First-principles data

DFT-PBEsol gives Ti10O13 (C2/m, No. 12) a total magnetic moment per atom of 0.00 μB/atom.
r²SCAN0 predicts that Sr23YZr4O32 (Cmmm, No. 65) has a total magnetic moment per atom of 0.00 μB/atom.
r²SCAN+rVV10 predicts that lanthanum orthoantimonate (P21/c, No. 14) has a total magnetic moment per atom of 0.00 μB/atom.
DFT (r2SCAN) predicts that HfGa (Fm-3m, No. 225) has a total magnetic moment per atom of 0.00 μB/atom.
DFT (r2SCAN) predicts that SrSmAlO4 (Cmcm, No. 63) (remark: 4f moments left out) has a total magnetic moment per atom of 0.00 μB/atom.
HSE06+D3 gives chalcopyrite lithium aluminum telluride a total magnetic moment per atom of 0.00 μB/atom.
DFT (r2SCAN) gives alpha-zirconium diantimonide a total magnetic moment per atom of 0.00 μB/atom.
DFT (r2SCAN) gives BaCaZr2O6 (I4mm) a total magnetic moment per atom of 0.00 μB/atom.
hybrid DFT (HSE06) predicts that SrCa2In6O12 (P-6, No. 174) has a total magnetic moment per atom of 0.00 μB/atom.
DFT (r2SCAN) gives Ra3Er2O5Cl2 (I4/mmm, No. 139) (remark: 4f moments left out) a total magnetic moment per atom of 0.00 μB/atom.
DFT (r2SCAN) predicts that CaTi3N (P4/mmm, No. 123) has a total magnetic moment per atom of 0.00 μB/atom.
DFT (r2SCAN) gives Mg6Ni16As7 (Fm-3m, No. 225) a total magnetic moment per atom of 0.00 μB/atom.
DFT (r2SCAN) predicts that Au2SnO3 (P212121, No. 19) has a total magnetic moment per atom of 0.00 μB/atom.
DFT (r2SCAN) gives Mn2Pd4InSn (R-3m, No. 166) a total magnetic moment per atom of 1.11 μB/atom.
DFT (r2SCAN) predicts that CsSmZnTe3 (Cmcm, No. 63) (remark: 4f moments left out) has a total magnetic moment per atom of 0.00 μB/atom.
DFT (r2SCAN) predicts that Sc3CrO6 (R-3, No. 148) (remark: the magnetic order is undecided) has a total magnetic moment per atom of 0.00 μB/atom.
r²SCAN+U predicts that Ni2Co(PO4)2 (P21, No. 4) has a total magnetic moment per atom of 0.00 μB/atom.
r²SCAN+rVV10 predicts that double perovskite strontium copper tellurate (remark: the magnetic order is undecided) has a total magnetic moment per atom of 0.10 μB/atom.
hybrid DFT (HSE06) predicts that dolomite-type barium titanium borate has a total magnetic moment per atom of 0.00 μB/atom.
DFT (r2SCAN) predicts that NbGa26As27 (F-43m) has a total magnetic moment per atom of 0.00 μB/atom.
DFT (r2SCAN) predicts that Zr4C3 (C2/m, No. 12) has a total magnetic moment per atom of 0.00 μB/atom.
DFT (r2SCAN) predicts that Pt2BiSb (P-6m2) has a total magnetic moment per atom of 0.00 μB/atom.
DFT (r2SCAN) predicts that Cr8O21 (P-1, No. 2) has a total magnetic moment per atom of 0.00 μB/atom.
r²SCAN+rVV10 gives HgBeSe2 (Pna21, No. 33) a total magnetic moment per atom of 0.00 μB/atom.